crystal  space group  theory  E_f [eV atom⁻¹]
tetragonal Al5Co2Ta  #139  r²SCAN  -0.43
monoclinic Nb5C2  #15  LDA  -0.38
monoclinic WFeNdNaO6  #4  HSE06  -2.44
tetragonal Pt8Ho  #139  r²SCAN  -0.48
cubic WP2O7  #205  r²SCAN+U  -2.30
hexagonal Sn4MnTi  #180  r²SCAN  -0.11
orthorhombic Mg2YO3  #71  r²SCAN  -2.76
BaHf4Se8  R-3m  r²SCAN+rVV10  -1.65
triclinic VCd7Hg8Te8S8  #1  r²SCAN+rVV10  -0.38
hexagonal Ta2Ba4O9  #176  r²SCAN+rVV10  -3.28
rhombohedral PdBa3As2  #166  r²SCAN  -1.17
GeXe15N16H16O48F32  Cm  r²SCAN+D4  -0.58
TcAlGe  I4/mmm  r²SCAN  -0.14
orthorhombic AsSeO4F3  #19  HSE06+D3  -1.21
La2Ni4GaSi3  P4mm  r²SCAN  -0.72
trigonal Al2NbTi3  #164  r²SCAN  -0.36
tetragonal Ca3BN3  #123  HSE06  -1.08
monoclinic Th(NO3)2(OH)2·2H2O  #15  HSE06  -1.23
MgBe8Cd7Ge16P32  I-4  r²SCANh  -0.24
orthorhombic AlCo5Sc12  #71  r²SCAN  -0.21
cubic HgEr2S4  #227  r²SCAN+rVV10  -1.79
rhombohedral Cs2PdI6O18  #148  r²SCAN  -0.57
tetragonal BaSe3  #113  r²SCAN  -1.24
tetragonal ordered Sn0.25Ge0.5Si0.25  #122  HSE06  0.04